Computed values

| crystal | space group | functional | electron effective mass m* [m0] |
|---|---|---|---|
| Mg5STe4 | I-4m2 | rMGGAC | 0.45 |
| Sc4InAl2N7 | No. 160 | r2SCAN | 0.51 |